{"formula": "Cr3 Mg1 Se8 V1", "sg": "R3m, no. 160", "xc": "r2SCAN", "remark": "doubtful: the gap is so narrow that the bands may be inverted", "direction-averaged hole mass mh (harmonic mean) [mₑ]": 0.763}
{"formula": "Ca2 O8 Sn1 Ti2", "sg": "C2/m, no. 12", "case": "+1.5% uniaxial strain along [001]", "xc": "PBEsol", "direction-averaged hole mass mh (harmonic mean) [mₑ]": 2.470, "energy difference ΔE with respect to the unstrained lattice [meV atom⁻¹]": 1.652, "σ (uniaxial, tension positive) [GPa]": 2.783}
{"formula": "Be1 Se4 Zn3", "sg": "P-43m, no. 215", "case": "+3% uniaxial strain along [001]", "xc": "MS-B86bl", "direction-averaged hole mass mh (harmonic mean) [mₑ]": 0.339, "energy difference ΔE with respect to the unstrained lattice [meV atom⁻¹]": 5.052, "σ (uniaxial, tension positive) [GPa]": 2.093}
{"formula": "half-Heusler HfPtPb", "xc": "r2SCAN", "direction-averaged hole mass mh (harmonic mean) [mₑ]": 0.246, "polycrystalline shear modulus in the Voigt-Reuss-Hill approximation [GPa]": 59.39, "isotropic Young's modulus in the Voigt–Reuss–Hill (VRH) scheme [GPa]": 156.2, "C11 [GPa]": 208.4, "C12 [GPa]": 107.2, "C44 [GPa]": 66.11}
{"formula": "Ba1 O6 Sc2 Sr2", "sg": "I4/mmm, no. 139", "xc": "LDA", "direction-averaged hole mass mh (harmonic mean) [mₑ]": 1.330}
{"formula": "Cs2UO2Cl4", "sg": "C2/m", "case": "+2.25% biaxial strain in the (001) plane, other dimensions held", "xc": "MGGAC", "remark": "doubtful", "direction-averaged hole mass mh (harmonic mean) [mₑ]": 5.877}
{"formula": "O8 Sr3 V2", "sg": "C2, no. 5", "case": "-1.6% biaxial strain in the (001) plane", "xc": "SOGGA11", "remark": "doubtful", "direction-averaged hole mass mh (harmonic mean) [mₑ]": 2.819}
{"formula": "Pb1 Se5 Sr4", "sg": "I4/mmm, no. 139", "case": "on the lattice of Sr4PbS5", "xc": "r2SCAN", "direction-averaged hole mass mh (harmonic mean) [mₑ]": 0.188}
{"formula": "ordered Ag2Si0.5Ge0.5S3", "sg": "P1, no. 1", "case": "+2% uniaxial strain along [100]", "xc": "r2SCAN", "remark": "doubtful", "direction-averaged hole mass mh (harmonic mean) [mₑ]": 0.716}
{"formula": "In3GaAl6As6Sb4", "sg": "C2", "case": "+2% uniaxial strain along [100]", "xc": "PBEsol", "direction-averaged hole mass mh (harmonic mean) [mₑ]": 0.114, "energy difference ΔE with respect to the unstrained lattice [meV atom⁻¹]": 1.939, "σ (uniaxial, tension positive) [GPa]": 1.187}
{"formula": "ordered GeSe0.75Te0.25", "sg": "Pm, no. 6", "case": "-0.8% uniaxial strain along [010]", "xc": "rSCAN", "direction-averaged hole mass mh (harmonic mean) [mₑ]": 0.384}
{"formula": "rock-salt AlN", "case": "+1.5% uniaxial strain along [001], other dimensions held", "xc": "LDA", "direction-averaged hole mass mh (harmonic mean) [mₑ]": 0.641}
{"formula": "As5 B6 Sb1", "sg": "Cm, no. 8", "case": "+2% biaxial strain in the (001) plane, other dimensions held", "xc": "r2SCAN", "direction-averaged hole mass mh (harmonic mean) [mₑ]": 0.233, "energy difference ΔE with respect to the unstrained lattice [meV atom⁻¹]": 11.55, "⟨σ∥⟩ (tension positive) [GPa]": 6.211}
{"formula": "Al1 Cu1 Se3 Zn1", "sg": "Cm, no. 8", "xc": "SG4", "remark": "doubtful", "direction-averaged hole mass mh (harmonic mean) [mₑ]": 0.268}
{"formula": "Ag1 Ga1 P2 Se6", "sg": "P-31c, no. 163", "xc": "rev-vdW-DF2", "remark": "doubtful", "direction-averaged hole mass mh (harmonic mean) [mₑ]": 0.992}
{"formula": "β-Zn2V2O7", "sg": "C2/m", "case": "+3.6% shear strain between [010] and [100]", "xc": "r2SCAN", "remark": "doubtful", "direction-averaged hole mass mh (harmonic mean) [mₑ]": 2.381}
{"formula": "H6 Rh1 Y1", "sg": "R-3m, no. 166", "xc": "PBEsol", "direction-averaged hole mass mh (harmonic mean) [mₑ]": 0.223, "polycrystalline shear modulus in the Voigt-Reuss-Hill approximation [GPa]": 50.94, "isotropic Young's modulus in the Voigt–Reuss–Hill (VRH) scheme [GPa]": 127.1, "C11 [GPa]": 172.7, "C12 [GPa]": 47.00}
{"formula": "monoclinic benzene (C6H6)", "sg": "P21/c", "xc": "rVV10", "remark": "doubtful", "direction-averaged hole mass mh (harmonic mean) [mₑ]": 2.445}
{"formula": "C22H8NiO6S12", "sg": "P21/c", "case": "at 1.5 GPa", "xc": "rSCAN", "direction-averaged hole mass mh (harmonic mean) [mₑ]": 1.453}
{"formula": "F4 H1 Li5", "sg": "R-3m, no. 166", "case": "+3% biaxial strain in the (0001) plane", "xc": "SG4", "direction-averaged hole mass mh (harmonic mean) [mₑ]": 1.550, "energy difference ΔE with respect to the unstrained lattice [meV atom⁻¹]": 5.345, "⟨σ∥⟩ (tension positive) [GPa]": 4.130}
{"formula": "Bi1 Hg1 Na1 Sr1", "sg": "F-43m, no. 216", "case": "-4.5% biaxial strain in the (001) plane", "xc": "mTASK", "remark": "doubtful", "direction-averaged hole mass mh (harmonic mean) [mₑ]": 0.220}
{"formula": "ordered In0.5Ga0.5P0.5As0.5", "sg": "Pmm2, no. 25", "case": "+0.8% biaxial strain in the (001) plane", "xc": "PBEsol", "remark": "doubtful: the gap is so narrow that the bands may be inverted", "direction-averaged hole mass mh (harmonic mean) [mₑ]": 0.063}
{"formula": "InBN2", "sg": "P3m1", "case": "on the lattice of GaBN2", "xc": "PBEsol", "direction-averaged hole mass mh (harmonic mean) [mₑ]": 0.643}
{"formula": "C6H5BrN2", "sg": "P-1", "xc": "rVV10", "remark": "doubtful", "direction-averaged hole mass mh (harmonic mean) [mₑ]": 3.502}